Simulation summary

- transition state of the gas-phase reaction Hf(CH3O)(MeCp)2(CH3) + cyclo[NHSiH2NHSiH2] → Hf(NHSiH2NHSiH2(cyclo[C(CH3)CHCHCHCH]))(CH3O)(MeCp)(CH3), singlet path; second reactant: a molecular model of a silazane ring of two Si; surface modeled: silicon nitride: ωB97X-D3(BJ) (remark: another of the model's groups binds in the highest saddle, which may lie too low) length of the forming Si–C bond 2.21 Å, Mayer bond index for the forming Si-C bond 0.53